According to r²SCAN, Ta2Nb2SiC2 (space group #160) has a density of electronic states g(E) within roughly 0.2 eV on either side of the Fermi level of 0.594 states/eV per atom. According to vdW-DF-cx, CaRhO3 (space group #63) has a density of electronic states g(E) within roughly 0.2 eV on either side of the Fermi level of 0.527 states/eV per atom, an electron spin polarization in an energy window around EF of -26.52 % and a highest spin moment of any atom of 0.498 μ_B. At the TM level, ScAgNiGa (space group #216) shows a density of electronic states g(E) within roughly 0.2 eV on either side of the Fermi level of 0.580 states/eV per atom and a mean Fermi velocity ⟨vF⟩ of 4.365 10⁵ m/s. At the PBEsol+SOC level, CoNi3Se4 (space group #215) shows a density of electronic states g(E) within roughly 0.2 eV on either side of the Fermi level of 0.768 states/eV per atom, a highest spin moment of any atom of 1.010 μ_B and a highest atom-resolved orbital moment mL in absolute value of 0.037 μ_B. At the revTPSS level, TaNb4Ru5 (space group #10) (at a pressure of 5 GPa) shows a density of electronic states g(E) within roughly 0.2 eV on either side of the Fermi level of 0.664 states/eV per atom. According to PBEsol, KYNb2O6 (space group I-42m) has a density of electronic states g(E) within roughly 0.2 eV on either side of the Fermi level of 0.380 states/eV per atom. At the LDA level, In3Au2Co2Sb3 (space group #156) shows a density of electronic states g(E) within roughly 0.2 eV on either side of the Fermi level of 0.591 states/eV per atom. According to r²SCAN, HfV3CN2 (space group #44) has a density of electronic states g(E) within roughly 0.2 eV on either side of the Fermi level of 0.599 states/eV per atom. When Fe3Sn (P63/mmc) is measured, the ordered moment is 2.27 μB (D0_19, for Fe, 77 K). According to MS-PBEl, Fe3Sn (space group #194) has a density of electronic states g(E) within roughly 0.2 eV on either side of the Fermi level of 0.559 states/eV per atom, an electron spin polarization in an energy window around EF of -5.99 % and a highest spin moment of any atom of 2.412 μ_B. At the HSE06 level, Zn4NiAuGa2 (space group P4/mmm) (on the lattice of Zn4NiCuGa2) shows a density of electronic states g(E) within roughly 0.2 eV on either side of the Fermi level of 0.211 states/eV per atom. At the PBEsol level, Mo4CrMn3 (space group #123) shows a density of electronic states g(E) within roughly 0.2 eV on either side of the Fermi level of 1.284 states/eV per atom and a highest spin moment of any atom of 0.001 μ_B. At the SOGGA level, Ag7Ge (space group #225) (+1% equibiaxial strain in (001), other strain components zero) shows a density of electronic states g(E) within roughly 0.2 eV on either side of the Fermi level of 0.273 states/eV per atom, an energy relative to the unstrained structure of 2.319 meV/atom and an avg. in-plane stress (+ = tension) of 2.342 GPa. According to r2SCAN+SOC, Sc2AlSb (space group #63) (constrained to the Sc2SnSb lattice) has a density of electronic states g(E) within roughly 0.2 eV on either side of the Fermi level of 0.499 states/eV per atom. At the LDA level, HfPd2In (space group P4/mmm) (-0.75% uniaxial strain along [100]) shows a density of electronic states g(E) within roughly 0.2 eV on either side of the Fermi level of 0.502 states/eV per atom, a mean Fermi velocity ⟨vF⟩ of 4.114 10⁵ m/s, an energy relative to the unstrained structure of 0.280 meV/atom and a uniaxial tensile stress (negative in compression) of -0.610 GPa. According to HISS+SOC, Ba2Pt3CuSn4 (space group P-4m2) has a density of electronic states g(E) within roughly 0.2 eV on either side of the Fermi level of 0.402 states/eV per atom. According to PBEsol, Li7Ni3 (space group #12) (constrained to the Pd7Ni3 lattice) has a density of electronic states g(E) within roughly 0.2 eV on either side of the Fermi level of 0.509 states/eV per atom. According to TM, Pb2TaO4 (space group #139) has a density of electronic states g(E) within roughly 0.2 eV on either side of the Fermi level of 0.386 states/eV per atom. According to r²SCAN, Mg3RuPd2InPb2 (space group Amm2) has a density of electronic states g(E) within roughly 0.2 eV on either side of the Fermi level of 0.428 states/eV per atom, a G_VRH of 26.20 GPa, a polycrystalline Young's modulus (Hill) of 71.44 GPa, a Poisson's ratio (Voigt–Reuss–Hill average) of 0.364, a polycrystalline P-wave velocity of 3.743 km s⁻¹ and a polycrystalline transverse sound velocity of 1.733 km s⁻¹. According to TM, AuZn2Pd (space group P4/mmm) has a density of electronic states g(E) within roughly 0.2 eV on either side of the Fermi level of 0.316 states/eV per atom and a mean Fermi velocity ⟨vF⟩ of 10.02 10⁵ m/s. At the LDA (VWN) level, Ca3ScPt4 (space group #123) (remark: doubtful) shows a density of electronic states g(E) within roughly 0.2 eV on either side of the Fermi level of 0.471 states/eV per atom. According to r²SCAN, Ag3Ni4Si (space group P4/mmm) (at 9 GPa) (remark: doubtful: the average over energy may be far from the value at the Fermi level itself, and can even change the other way) has a density of electronic states g(E) within roughly 0.2 eV on either side of the Fermi level of 0.705 states/eV per atom. According to PBEsol, FeCl2F6 (space group #148) (at a pressure of 3 GPa) has a density of electronic states g(E) within roughly 0.2 eV on either side of the Fermi level of 0.538 states/eV per atom, an electron spin polarization in an energy window around EF of 93.34 % and a highest spin moment of any atom of 2.169 μ_B. According to PBEsol, inverse Heusler Mn2CoGe (space group F-43m) (+1.2% uniaxial strain along [110]) (remark: doubtful) has a density of electronic states g(E) within roughly 0.2 eV on either side of the Fermi level of 0.826 states/eV per atom, a mean Fermi velocity ⟨vF⟩ of 1.239 10⁵ m/s, an electron spin polarization in an energy window around EF of 97.11 %, a highest spin moment of any atom of 2.646 μ_B, an energy relative to the unstrained structure of 1.185 meV/atom and a uniaxial tensile stress (negative in compression) of 2.946 GPa. According to r²SCAN, PtAgF6 (space group R-3) has a density of electronic states g(E) within roughly 0.2 eV on either side of the Fermi level of 1.015 states/eV per atom. According to r2SCAN+D3(BJ), TiMo2S2Se4 (space group #156) (-3% [1-100] uniaxial strain) has a density of electronic states g(E) within roughly 0.2 eV on either side of the Fermi level of 0.208 states/eV per atom, an energy relative to the unstrained structure of 9.841 meV/atom and a uniaxial tensile stress (negative in compression) of -5.085 GPa. At the HISS level, FeCo2Ni (space group #119) ((001) biaxial strain, ε = +0.8%) (remark: doubtful: the cells may be in different spin or electronic states, so their differences needn't come from the stated change) shows a density of electronic states g(E) within roughly 0.2 eV on either side of the Fermi level of 0.361 states/eV per atom, an electron spin polarization in an energy window around EF of -45.75 % and a highest spin moment of any atom of 3.411 μ_B. According to r²SCAN, MnFeCoNi5 (space group #38) has a density of electronic states g(E) within roughly 0.2 eV on either side of the Fermi level of 0.526 states/eV per atom, a G_VRH of 87.26 GPa, a polycrystalline Young's modulus (Hill) of 227.4 GPa, a highest spin moment of any atom of 3.571 μ_B, a Poisson's ratio (Voigt–Reuss–Hill average) of 0.303 and a polycrystalline P-wave velocity of 5.953 km s⁻¹. At the r2SCAN+SOC level, Hf3B2N (space group #164) (+2.4% [0001] uniaxial strain) shows a density of electronic states g(E) within roughly 0.2 eV on either side of the Fermi level of 0.321 states/eV per atom. At the PBEsol level, ZrW3 (space group #71) shows a density of electronic states g(E) within roughly 0.2 eV on either side of the Fermi level of 0.643 states/eV per atom and a mean Fermi velocity ⟨vF⟩ of 5.476 10⁵ m/s. According to PBEsol, Nb4CrMoB4 (space group #83) has a density of electronic states g(E) within roughly 0.2 eV on either side of the Fermi level of 0.334 states/eV per atom. At the PBEsol level, Co2PdFe4 (space group #107) ((110) biaxial strain, ε = -1.6%) shows a density of electronic states g(E) within roughly 0.2 eV on either side of the Fermi level of 0.771 states/eV per atom, an electron spin polarization in an energy window around EF of -17.74 %, a highest spin moment of any atom of 2.733 μ_B, an energy relative to the unstrained structure of 7.128 meV/atom and an avg. in-plane stress (+ = tension) of -6.256 GPa. At the PBEsol level, FeSiAl (space group I4mm) shows a density of electronic states g(E) within roughly 0.2 eV on either side of the Fermi level of 0.387 states/eV per atom, a mean Fermi velocity ⟨vF⟩ of 3.096 10⁵ m/s, an electron spin polarization in an energy window around EF of -2.80 %, a G_VRH of 87.32 GPa, a polycrystalline Young's modulus (Hill) of 222.3 GPa and a C11 of 210.7 GPa.